Simulation summary

According to HSE06 on r2SCAN geometries, an O atom (bonded to 2 In and 1 Ga; 3.34 Å from the defect) at an O vacancy holding one H (charge -1; as H on metal; the missing O was bonded to 3 In and 1 Ga; nearest metals Ga at 2.0 Å, Ga at 2.2 Å, In at 2.3 Å, In at 2.3 Å and In at 2.9 Å) in amorphous InGaZnO4 (remark: such values missed their lab check; a learned potential made the glass; metals trap two of the electrons, and in HSE06 such forms are almost never as stable as charge +1; includes a lasting rearrangement of the glass) has a C_Q (e²qQ/h) of ¹⁷O of 4.32 MHz.